DFT results

r²SCAN, averaged at 300 K gives ordered MnSe₀.₅S₀.₅ (P4/nmm) a direction-averaged hole mass of 0.37 m_e. PBEsol, averaged at 300 K gives CaGeN₂ (Pna2₁) a direction-averaged hole mass of 3.46 m_e.